## In2NAs (P3m1)
GGA-PBEsol results
volumetric mass density: 6.231 g/cm³
mean nearest-neighbour distance: 2.289 Å
a-axis length: 3.861 Å
cell length c: 6.576 Å
mean distance d_avg of the 4 nearest atoms from the As site: 2.570 Å